Computed values

Formula, Space group, Case, Theory, Work function [eV]
Zr6CN, P-31c, "(0001) surface, ending in 3 Zr over C", r2SCAN meta-GGA, 4.2
Ta2GaC MAX phase, P63/mmc, "(10-10) surface, ending in half a plane of C over Ta2Ga", r2SCAN meta-GGA, 4.6